Computed values

formula, space group, case, theory, remark, result
the gas-phase reaction MgCp(OSiMe3) → MgCp + OSiMe3, -, -, a collision-limit estimate on ωB97M(2)//PBE0-D3(BJ), not checked against measurements, "upper-bound log10 k(p→∞) at 200 °C, with k in s⁻¹ -33.3; upper-bound log10 k(p→∞) at 300 °C, with k in s⁻¹ -24.1; upper-bound log10 k(p→∞) at 400 °C, with k in s⁻¹ -17.6"
zinc-blende BP, F-43m, "S on P's site, charge +1, no free-carrier scattering, 1e20 defects/cm³, 300 K, relaxation-time approximation", PBEsol (partly with r²SCAN force constants) + T-matrix and Boltzmann transport, the same calculation in r2SCAN missed its lab check on dopants that give free carriers, phonon frequency at 50% cumulative lattice thermal conductivity 5.3 THz; mean free path below which phonons carry 50% of the heat 680 nm
SH⁺ formation by elimination of neutral P(SH)2 from gas-phase P(SH)3⁺, -, -, ωB97M-V//ωB97X-D3(BJ), not checked against measurements, 0 K dissociation energy 4.56 eV
"ZrO2:Al (Pca2₁, 6.25% cation-site substitution, 1.56% of O sites vacant for charge balance)", -, "Zr30Al2O63 SQS (one configuration), (001) film, in-plane strain 0% biaxial, single domain, long axis labelled 1, polarization axis labelled 3 with its sense taken from the fluorite parent", r²SCAN+rVV10, -, clamped-ion term e33^(0) 0.56 C/m2; ionic contribution to the piezoelectric coefficient e33 -1.90 C/m2; C33 (clamped-ion) 437 GPa
Sc3RhC4, "Immm, orthorhombic", "structure optimized with r2SCAN, axes chosen so that c > b > a", r²SCAN with spin–orbit coupling + Boltzmann transport with a constant mean free path, the same calculation in r2SCAN missed its lab check; the lattice has imaginary phonons at 295 K in one or more functionals; a component's sign depends on the scattering that is assumed; so anisotropic that a polycrystal's value can lie far from the mean, "ordinary Hall coefficient R0 at 295 K in a weak field parallel to a (negative for electron-like carriers) -3.41 ×10⁻¹⁰ m³/C; ordinary RH at 295 K (H ∥ b, low-field limit, negative if electron-like) 6.69 ×10⁻¹⁰ m³/C; ordinary Hall resistivity per unit field ρH/B at 295 K for weak B along c (negative for electron-like conduction) 3.06 ×10⁻¹⁰ m³/C; ordinary ⟨RH⟩ (295 K, B → 0, orientation average) 2.11 ×10⁻¹⁰ m³/C"
amorphous 1:2:1 indium-gallium-zinc oxide, -, "O atom (bonded to 1 In, 1 Ga and 1 Zn; 3.19 Å from the defect) at an O vacancy holding one H (charge -1; as H on metal; the missing O was bonded to 2 In and 1 Ga; nearest metals Ga at 1.6 Å, In at 1.9 Å, In at 2.3 Å, In at 3.2 Å and Zn at 3.3 Å)", LAK on r²SCAN geometries, "such values missed their lab check; a learned potential made the glass; metals trap two of the electrons, and in HSE06 such forms are almost never as stable as charge +1; the sign means little, as η is near 1", ¹⁷O quadrupolar coupling constant C_Q -4.50 MHz
gaseous AlH2(OH), -, name: dihydrido(hydroxo)aluminium, ωB97M-V without VV10//ωB97X-D3(BJ), not checked against measurements, average static electronic dipole polarizability 4.90 Å^3
charge-compensated Y/Ce co-doped polar orthorhombic ZrO2 (Pca2_1) with Y on 6.25% and Ce on 3.12% of cation sites and vacancies on 1.56% of O sites, -, "stress-free boundary conditions, one quasirandom Zr29Y2CeO63 simulation cell, whole-cell polarization switching that swaps polar and spacer layers", HSE06 on r²SCAN+rVV10 geometries, not checked against measurements, energy barrier for polarization reversal 30.9 meV per formula unit
O_i in a-In-Ga-Zn-O (In:Ga:Zn = 10:1:1), -, "site that forms a peroxide in charge state 0, with one O bonded to In at 2.23 and 2.25 Å and the other to Zn at 1.97 Å and In at 2.26 and 2.41 Å", HSE06 (relaxed in HSE06), "a learned potential made the glass; not checked against measurements, and a related check on crystals missed; the RPA puts such levels lower in energy; one site in one model", (0/-2) charge transition level below the CBM 0.42 eV
"OH-terminated a-SiO2, 4.1 OH/nm²", -, "etch step (*O)SiF3 + HF(g) + NH3(g) → *OH + NH3(g) + SiF4(g) (HF breaking the last Si-O back bond, with NH3 as the proton's relay; once the site has reacted with 1 HF), site with one Si atom initially bonded to three F (1.56, 1.57, 1.57 Å) and one O (1.59 Å), 1.45 nm² surface cell", r²SCAN+rVV10, "one patch of a glass that a learned potential made; one site of one small amorphous model; the saddle covers only a later part of the step; the surface is metastable, as it has a lower form", interatomic Si-F distance in the activated complex (bond made by the reaction) 1.57 Å; interatomic N-H distance in the activated complex (bond made by the reaction) 1.01 Å; interatomic O-H distance in the activated complex (bond made by the reaction) 1.16 Å; interatomic F-H distance in the activated complex (bond cleaved by the reaction) 3.66 Å; interatomic N-H distance in the activated complex (bond cleaved by the reaction) 1.35 Å; interatomic Si-O distance in the activated complex (bond cleaved by the reaction) 2.62 Å
wurtzite-type AlN with La substituting 8.33% of the cations in c-axis-oriented columns, -, "no applied stress or strain, modeled with an Al44La4N48 cell", HSE06 hybrid DFT, the same calculation in r2SCAN+rVV10 missed its lab check, "thickness-extensional coupling factor squared, k_t² 3.1 %"
reaction AlFCl(g) + e⁻ → AlF⁺(g) + Cl(g) + 2e⁻, -, -, PBE0-D3(BJ)//ωB97X-D3(BJ), not checked against measurements, 0 K thermochemical threshold energy 12.59 eV
Rh, Fm-3m, Pb on Rh's site at the coherent twin boundary on (111), r2SCAN meta-GGA, not checked against measurements, segregation energy at the site closest to the fault plane (negative = bound) -0.038 eV; segregation energy at the lowest-energy site near the fault (negative = bound) -0.043 eV
low-density a-InGaZnO4 (ρ = 5.53 g/cm³), -, "In atom (with a share of the trapped electrons; neighbours O at 2.16, 2.18, 2.18 and 2.34 Å; nearest metal Zn at 2.57 Å; 2.91 Å from the defect) at interstitial H (charge -1; as a hydroxyl; nearest metals Ga at 2.4 Å, Zn at 2.5 Å, Ga at 2.7 Å, In at 2.9 Å and Zn at 3.0 Å)", r²SCAN ΔSCF, "not checked against measurements; a learned potential made the glass; metals trap two of the electrons, and in HSE06 such forms are almost never as stable as charge +1; includes a lasting rearrangement of the glass; without the cell's charged background, about 0.2 eV higher per unit of positive charge", In 3d BE shift vs. mean In BE of the defect-free film -0.72 eV
GaN (gallium mononitride), -, "chromium at the gallium position, overall spin moment 3 μB when the defect charge is 0, 4 μB when it is -1", DD-r²SCAN, such values missed their lab check, E_abs for electron photoemission to the conduction band from q = -1 (vertical) 1.19 eV; vertical emission energy for radiative capture of a hole by the defect in charge state -1 2.50 eV
perovskite SrTiO3 with 1 Hf for Ti in 4 formula units, -, "(001) film at -3% biaxial strain, space group P4, pseudocubic axes a ≤ b", r²SCAN+rVV10, "this method missed its lab check; for one orientation of the dopants; the cell is polar, so this may be a frozen ferroelectric's response; r2SCAN+rVV10 missed a lab check of how strain shifts anatase's soft mode; omits the quantum motion that keeps real SrTiO3 non-polar", frequency of the soft mode polarized along a 140 cm⁻¹; soft-mode frequency ωs in the b direction 140 cm⁻¹; ω_soft (E ∥ c) 140 cm⁻¹; soft-mode dielectric strength normalised to the sum over all polar phonons (E ∥ a) 0.16; soft-mode share of the b-axis lattice permittivity 0.16; soft-mode fraction of the ionic dielectric constant along c 0.18